[HSE06+TS (on r2SCAN+rVV10's structures)] TcI3 (Pmmn), scheme: MBD-FI, parts: chains: binding energy of chains in HSE06+TS = 211 meV/Å